Simulation summary

monoclinic HfO2 (P21/c), interstitial B, net spin 1 μB at charge -2 and 0 μB at charge -3, in a metastable form at charge -3 by HSE06 (remark: one charge is never the lowest (negative U); such energies were too low in their lab check) => vertical photoionization energy (electron release from charge -3) 1.94 eV